- tetragonal Al₃CuP₂Se₂ [P4̄m2, no. 115]: vdW-DF-cx wavenumber of the lowest-lying optical phonon at the Brillouin zone centre (negative if imaginary) 54.53 cm^-1
- FePt4Zn [P4/mmm]: r²SCAN wavenumber of the lowest-lying optical phonon at the Brillouin zone centre (negative if imaginary) 55.59 cm^-1
- tetragonal In₂AgMnTe₄ [I4̄2m, no. 121]: PET-OMat-S (machine-learned potential) wavenumber of the lowest-lying optical phonon at the Brillouin zone centre (negative if imaginary) 33.67 cm^-1
- NaLi2CrF6 [R-3]: SevenNet-l3i5 (machine-learned potential) wavenumber of the lowest-lying optical phonon at the Brillouin zone centre (negative if imaginary) 109.5 cm^-1
- orthorhombic C₆H₁₀N₂O₄ [Ibam, no. 72], at 1.5 GPa: rVV10 wavenumber of the lowest-lying optical phonon at the Brillouin zone centre (negative if imaginary) 79.21 cm^-1
- orthorhombic Cr₆ZrHfN₈ [Fmmm, no. 69]: SevenNet-0 (machine-learned potential) (remark: not the ground state) wavenumber of the lowest-lying optical phonon at the Brillouin zone centre (negative if imaginary) -120.5 cm^-1
- Ni2NbGe2 [I4/mmm]: PET-OMat-S (machine-learned potential) wavenumber of the lowest-lying optical phonon at the Brillouin zone centre (negative if imaginary) 130.4 cm^-1
- hexagonal GaHf₂N [P6₃/mmc, no. 194]: HSE wavenumber of the lowest-lying optical phonon at the Brillouin zone centre (negative if imaginary) 58.68 cm^-1
- tetragonal CdBe₄Te₅ [I4̄m2, no. 119]: PET-OMat-S+D3(BJ) (machine-learned potential) wavenumber of the lowest-lying optical phonon at the Brillouin zone centre (negative if imaginary) 39.55 cm^-1
- monoclinic AlInCl₆ [C2, no. 5]: rev-vdW-DF2 wavenumber of the lowest-lying optical phonon at the Brillouin zone centre (negative if imaginary) 78.66 cm^-1, onset of the high-absorption region (α ≥ 10/μm) 3.940 eV, reflectance at 589 nm 11.34 %, real part of the complex refractive index at 589 nm 2.016, k (589 nm) 0.000, real part of the complex refractive index at 193 nm 2.237
- rhombohedral Sn₄STe₃ [R3m, no. 160]: GGA-PBEsol wavenumber of the lowest-lying optical phonon at the Brillouin zone centre (negative if imaginary) 34.98 cm^-1
- rhombohedral AlGa₄BN₆ [R3, no. 146]: PET-OMat-S+D3(BJ) (machine-learned potential) wavenumber of the lowest-lying optical phonon at the Brillouin zone centre (negative if imaginary) 163.0 cm^-1
- orthorhombic Pb₃Ti₅ [Cmmm, no. 65]: PET-OMat-S (machine-learned potential) wavenumber of the lowest-lying optical phonon at the Brillouin zone centre (negative if imaginary) 15.06 cm^-1
- trigonal HgCd₅S₅Te [P3m1, no. 156]: GGA-PBEsol wavenumber of the lowest-lying optical phonon at the Brillouin zone centre (negative if imaginary) 20.57 cm^-1
- orthorhombic NiRh₅ [Cmmm, no. 65]: GGA-PBEsol wavenumber of the lowest-lying optical phonon at the Brillouin zone centre (negative if imaginary) 158.6 cm^-1
- tetragonal PbAl₄Pt [P4/mmm, no. 123]: BEEF-vdW wavenumber of the lowest-lying optical phonon at the Brillouin zone centre (negative if imaginary) 48.14 cm^-1